DFT results

PW91 run on trigonal magnesium cadmium zinc oxide (MgCd2Zn3O6) (P3m1), Ag_Cd (site 2 of 2), 1 in every 6 substituted (remark: doubtful: it includes the strain energy of another functional's geometry) finished: substitution energy = 2.67 eV